1. amorphous InGaZnO4 cooled from the melt at 270 K/ps, O atom (bonded to 3 In and 1 Zn; 3.82 Å from the defect) at interstitial H (charge +1; as a hydroxyl; nearest metals Ga at 2.4 Å, Zn at 2.5 Å, Zn at 2.6 Å, In at 2.9 Å and Zn at 2.9 Å): HSE06 on r2SCAN geometries (remark: such values missed their lab check; a learned potential made the glass; includes a lasting rearrangement of the glass) quadrupole coupling C_Q of ¹⁷O 1.80 MHz